{"formula": "ordered Sn0.25Ge0.75S0.5Se0.5", "sg": "Pm, No. 6", "xc": "rev-vdW-DF2", "electron effective mass m* [m₀]": 0.23}
{"formula": "strontium carbide-II", "sg": "C2/c, No. 15", "case": "-3% uniaxial strain along [001], other dimensions held", "xc": "DFT-PBE", "electron effective mass m* [m₀]": 0.51}
{"formula": "Hf3ZrO8", "sg": "I-42m", "case": "+2% uniaxial strain along [001]", "xc": "DFT-PBEsol", "electron effective mass m* [m₀]": 0.87}
{"formula": "Na3AgO", "sg": "Pm-3m", "xc": "DFT (LDA)", "remark": "doubtful: the gap is so narrow that the bands may be inverted", "electron effective mass m* [m₀]": 0.17}
{"formula": "ZrHfN2O", "sg": "Cm, No. 8", "case": "+4.5% biaxial strain in the (010) plane", "xc": "DFT-r2SCAN", "remark": "doubtful: the k-points may have missed a band edge, or a crossing of bands", "electron effective mass m* [m₀]": 3.54}
{"formula": "GeTiO3", "sg": "R-3, No. 148", "xc": "MS2", "electron effective mass m* [m₀]": 1.45}
{"formula": "MgCdZn2Se4", "sg": "P3m1", "xc": "DFT-PBE", "electron effective mass m* [m₀]": 0.10}
{"formula": "alpha-NaAlO2", "sg": "R-3m", "case": "-2.4% biaxial strain in the (0001) plane", "xc": "GLLB-SC", "electron effective mass m* [m₀]": 0.46}
{"formula": "LaPb2TaO6", "sg": "Amm2", "xc": "DFT-PBE", "electron effective mass m* [m₀]": 0.56}
{"formula": "ordered PbS0.2Te0.8", "sg": "I4/mmm, No. 139", "case": "at 1.5 GPa", "xc": "DFT-PBE", "electron effective mass m* [m₀]": 0.18}
{"formula": "Ge3SiO8", "sg": "C2/m", "xc": "DFT-PBEsol", "electron effective mass m* [m₀]": 0.29}
{"formula": "LiAuTa2O6", "sg": "R3", "xc": "DFT-PBEsol", "remark": "doubtful", "electron effective mass m* [m₀]": 1.31}
{"formula": "LaBa2SbO6", "sg": "R-3, No. 148", "xc": "DFT-r2SCAN", "electron effective mass m* [m₀]": 0.66}
{"formula": "MoW2S6", "case": "isolated sheet, +4.8% uniaxial strain along a shortest lattice vector, other dimensions held", "xc": "DFT-PBEsol", "electron effective mass m* [m₀]": 0.33}
{"formula": "Hf2BiNaO6", "sg": "R3, No. 146", "case": "on the lattice of NaBiTi2O6", "xc": "DFT-r2SCAN", "electron effective mass m* [m₀]": 0.54}
{"formula": "ordered Hf0.25Zr0.5Ti0.25O2", "sg": "Pm, No. 6", "case": "-2.25% biaxial strain in the (100) plane", "xc": "GLLB-SC", "remark": "doubtful", "electron effective mass m* [m₀]": 5.62}
{"formula": "ordered InP0.5As0.5", "sg": "P3m1, No. 156", "xc": "GLLB-SC", "electron effective mass m* [m₀]": 0.04}
{"formula": "RbGaO2", "sg": "Fd-3m", "case": "-2% biaxial strain in the (001) plane", "xc": "DFT (LDA)", "electron effective mass m* [m₀]": 0.31}
{"formula": "ordered Mg0.5Zn0.5Se", "sg": "Cm, No. 8", "case": "-1.6% biaxial strain in the (100) plane", "xc": "DFT-PBEsol", "electron effective mass m* [m₀]": 0.15}
{"formula": "ZrSi2O6", "sg": "C222, No. 21", "case": "on the lattice of GeSi2O6", "xc": "DFT (LDA)", "electron effective mass m* [m₀]": 0.72}
{"formula": "germanium selenide (GeSe)", "case": "isolated sheet, on the lattice of GeS", "xc": "rVV10", "remark": "doubtful: it relaxed to a cell whose proportions differ from the given one's by over 8%", "electron effective mass m* [m₀]": 0.19}
{"formula": "ordered WS1.75Se0.25", "sg": "P3m1, No. 156", "case": "at 2 GPa", "xc": "PBE+D3(BJ)", "electron effective mass m* [m₀]": 0.50}
{"formula": "ordered Si0.5Ge0.5", "sg": "P21/m, No. 11", "xc": "DFT-PBEsol", "electron effective mass m* [m₀]": 0.26}
{"formula": "orthorhombic chromium vanadate", "xc": "DFT-PBEsol", "remark": "not the ground state", "electron effective mass m* [m₀]": 0.96}